Simulation summary

[r2SCAN+rVV10] Tl4LaF7 [C2/m]: calculated lowest direct bandgap including spin-orbit interaction = 3.10 eV
[r2SCAN+rVV10] CsSbS2 [P21/c], (100) surface, ending in Cs over S, from the bulk band edges: CBM depth below vacuum = 2.10 eV
[r2SCAN+rVV10] BaGaIrSr [R3m]: first-neighbor distance r(Ir–Ga) = 2.50 Å, first-neighbor distance r(Sr–Ga) = 3.22 Å, first-neighbor distance r(Ba–Ir) = 3.32 Å
[r²SCAN] GeLaSc [I4/mmm], (1 0 1) surface plane, half a plane of Sc termination above La: E_vac − EF = 2.68 eV
[r²SCAN] Bi3Ca5O12 [P-62m], (0001) surface plane, BiO2 (out of Bi3O6) termination above Ca5O6: E_vac − EF = 4.82 eV
[r²SCAN] A-La2O3, C substituting for La (CLa) (remark: C_La(-5) may not be converged; C_La can rearrange into a lower defect; the host may rearrange around C_La(-5); the host may rearrange around C_La(-4)): (-5/-4) transition level above the valence band = 3.90 eV
[r2SCAN+U] Sr6YMn0.5Sc0.5(BO3)6 [P-1], random alloy: mean separation between nearest-neighbor manganese and oxygen atoms = 2.04 Å, mean separation between nearest-neighbor scandium and oxygen atoms = 2.09 Å
[r²SCAN] PRuSe [P2_1/c], (0 1 0) surface plane, PSe termination above Ru: surface formation energy = 1.26 J/m²
[r2SCAN+rVV10] BF6InSr [P1]: atomic volume = 16.8 Å^3/atom
[r2SCAN+rVV10 with HSE06 band edges] hexagonal GaS, N substituting for S (NS): (-1/0) acceptor level above the valence band = 0.58 eV, (-1/0) acceptor level below the conduction band = 1.82 eV
[r2SCAN+rVV10 with HSE06 band edges] B1 BaS, Eu substituting for Ba (EuBa), at the chemical potential limit most favorable to the defect (remark: further charges may be stable): midgap formation energy = 0.15 eV
[r2SCAN with HSE06 band edges] CdS3Zn2 [Cc], S vacancy (VS), Wyckoff position 4a at (0.14, 0.26, 0.87), chemical potentials most favourable to the defect (remark: further charges may be stable): defect formation energy at the valence band maximum (q = +2) = -1.02 eV, defect formation energy at the valence band maximum (q = +1) = 0.77 eV, defect formation energy at the valence band maximum (q = 0) = 2.00 eV